Within rSCAN, AlGaO3 [No. 6] (remark: doubtful: it includes the strain energy of another functional's geometry) is found to have an excess enthalpy over a mechanical mixture of R3m Al2O3 and R3m Ga2O3 of 8.578 meV/atom.